Computed values

We ran r²SCAN on Ga3Co2Ca3 (C2/m, monoclinic) and found that its cobalt electric field gradient (Vzz) is -2.25 ×10²¹ V/m², its EFG asymmetry parameter η at the Co site is 0.11, its magnitude of e²qQ/h at the Co site is 22.8 MHz and its highest Co NQR frequency is 4.89 MHz.